DFT results

* Tm3CrO6 (space group R-3): DFT (r2SCAN) phonon MFP at 50% of cumulative κ$_{L}$ at 300 K from the Boltzmann transport equation with r2SCAN 181.9 nm, four-phonon contribution to the total scattering rate of heat-carrying phonons at 300 K (BTE, r2SCAN) 2.1 %
* Ti3Se4 (space group C2/m): DFT (r2SCAN) (remark: the magnetic order is undecided) total magnetic moment per atom 0.00 Bohr magnetons per atom
* LiV$_{2}$F$_{7}$ (space group C2/c): Boltzmann equation in r2SCAN (remark: without scattering by spins) lattice thermal conductivity anisotropy ratio κ$_{max}$/κ$_{min}$ at 300 K (BTE, r2SCAN) 3.17, lattice contribution to the thermal conductivity along the least conducting axis at 300 K, calculated by solving the BTE with the r²SCAN functional 1.85 W/(m·K), lattice thermal conductivity (κ$_{xx}$ + κ$_{yy}$ + κ$_{zz}$)/3 at 300 K in r2SCAN 3.84 W/(m·K)
* NaSbTeO$_{6}$ (space group P-31c), (0001) slab: DFT (r2SCAN) (remark: may be polar) specific surface energy 0.87 J/m^2
* CsDyCdTe$_{3}$ (space group Cmcm): r2SCAN+rVV10 lattice contribution to the thermal conductivity at 300 K, maximized over direction (Boltzmann equation, r2SCAN functional) 1.59 W/(m·K)
* AgSe$_{2}$ (space group Pnnm), temperature: 300: PET-MAD, anharmonic (SCPH), on a structure that the potential relaxed and DFT didn't MLIP-based SCPH lowest static phonon frequency of the superlattice at 300 K 26 cm-1, SCPH static frequency of the lowest cell-doubling phonon at 300 K with an MLIP 27 cm-1, anharmonicity measure σ including zero-point motion at 300 K from SCPH with a machine-learned potential 0.29, F$_{vib}$(300 K, SCPH, MLIP) -52.9 meV per atom, lowest temperature of dynamical stability from SCPH with an MLIP 0.0 K, lattice anharmonicity σ at 300 K (SCPH with a machine-learned force field, zero-point effects omitted) 0.28
* Fe2Co3Ge (space group P-3m1), j: 0.3, double counting: fixed, bands: r2scan, kelvin: 600: r2SCAN+DMFT at 600 K with J = 0.3 eV and a fixed double counting sensitivity of the electrical resistivity to a factor-of-ten decrease in the assumed scattering rate 29 %, electronic contribution to the thermal conductivity of the paramagnetic phase at 600 K (DMFT) 20.4 W/(m·K)
* Chevrel phase CaMo$_{6}$Se$_{8}$: r2SCAN+rVV10 current spin polarization P (majority minus minority) 0.00 %, root mean square Fermi velocity 1.35 10⁵ m/s, smallest unscreened plasma frequency for any polarisation direction 1.08 eV, ρλ product 66.3 10⁻¹⁶ Ω m², ρ$_{0λ}$ along the optimal transport axis 61.5 10⁻¹⁶ Ω m², product of bulk resistivity and mean free path along the least favourable axis 69.0 10⁻¹⁶ Ω m²
* ordered HfSe$_{1.5}$S$_{1.5}$ (space group Pm): Boltzmann equation in r2SCAN+D4 fraction of the phonon thermal conductivity carried by interband tunneling at 300 K (r2SCAN BTE) 1.09 %, average lattice thermal conductivity at 300 K from the Boltzmann transport equation with r2SCAN 8.09 W/(m·K), mean relative phonon linewidth at 300 K (dispersion-corrected r2SCAN) 1.1 %, lattice contribution to the thermal conductivity along the least conducting axis at 300 K, calculated by solving the BTE with the r²SCAN functional 0.88 W/(m·K), ratio of the largest to the smallest principal lattice thermal conductivity at 300 K in r2SCAN with van der Waals interactions 18.6
* Ag$_{2}$MnGeTe$_{4}$ (space group I-42m), (112) slab: DFT (r2SCAN) (remark: may be polar) specific surface energy 0.34 J/m^2
* Dy$_{2}$CO (space group I4$_{1}$/amd): hybrid DFT (HSE06) (remark: 4f levels left out) calculated band gap 0.00 eV
* sodium monophosphide (NaP) (space group P2$_{1}$2$_{1}$2$_{1}$): HSE06 with spin-orbit coupling HSE06 spin-splitting energy ΔE at the CBM 0.000 meV, E$_{g}$ (HSE06+SOC) 1.59 eV, valence-band-edge spin splitting calculated with HSE06 3 meV, HSE06 k-linear spin-splitting coefficient at the CBM 0.02 eV Å, direct–fundamental bandgap difference ΔE$_{g}$ in HSE06 with SOC 0.04 eV, valence-band-edge valley splitting calculated with HSE06 0.000 meV
* cubic bismuth stannate: r2SCANh calculated band gap 3.81 eV [lab value: Bi2Sn2O7 (phase not stated): optical gap 2.79 eV (powder, direct-transition Tauc plot, UV-vis diffuse reflectance)]
* Rb2MgGeTe4 (space group I-42m): DD-r2SCANH with spin-orbit coupling calculated band gap 1.68 eV
* CdSnF$_{6}$ (space group R-3): DFT (r2SCAN) ion-clamped dielectric constant (r²SCAN) 2.21
* Mn$_{3}$Si$_{2}$Se$_{6}$ (space group P-31c), (0001) slab: DFT (r2SCAN) specific surface energy 0.34 J/m^2
* CsRe$_{3}$O$_{6}$F$_{10}$ (space group P-1): r2SCAN with independent particles and HSE06's gap, at long wavelengths static birefringence Δn (IPA) 0.178, index of refraction n(λ → ∞) at the independent-particle level 1.71
* Zr$_{3}$GeO$_{8}$ (space group I-42m): r2SCAN with the gap of HSE06, with independent particles highest principal refractive index n$_{max}$ (λ → ∞) 2.11, single-oscillator energy E$_{0}$ 10.0 eV
* Ti2WSi2 (space group P4/mbm): DFT (r2SCAN) total magnetic moment per atom 0.00 Bohr magnetons per atom
* Co$_{2}$NbGa (space group Fm-3m): DFT (r2SCAN) shear elastic modulus 100 GPa, Young's modulus E 257 GPa
* Ag$_{2}$MgGeSe$_{4}$ (space group Pc): r2SCANh (remark: without LO-TO splitting) highest optical phonon frequency at Γ 295 cm-1
* In$_{3}$AsP$_{2}$ (space group Imm2): DFT (r2SCAN) incompressibility 65 GPa
* HfVMo (space group Imma): DFT (r2SCAN) total magnetic moment per atom 0.00 Bohr magnetons per atom
* aluminum telluride (Al$_{2}$Te$_{3}$) (space group Cc): Boltzmann equation in r2SCAN fraction of the phonon thermal conductivity carried by interband tunneling at 300 K (r2SCAN BTE) 1.59 %, r2SCAN anisotropy ratio (max/min) of the lattice thermal conductivity κ$_{L}$ at 300 K 1.59, minimum over directions of the r2SCAN lattice thermal conductivity (LTC) at 300 K 2.68 W/(m·K), mean phonon Γ/ω (r2SCAN, 300 K) 0.9 %, average lattice thermal conductivity at 300 K from the Boltzmann transport equation with r2SCAN 3.27 W/(m·K)